B3LYP-D4/C-PCM with 12 explicit outer waters predicts that the [Mn(HSO4)(H2O)5]⁺ cation in water (octahedral, sextet, ligand bound by 1 sulfuryl O, protonated at sulfuryl O; ligand, in any protonation state: sulfate) has a mean bond length from Mn to the ligand's sulfuryl O of 2.204 Å, a mean bond length from Mn to water of 2.218 Å, a number of hydrogen bonds donated to the outer waters of 10 and a number of hydrogen bonds accepted from the outer waters of 5.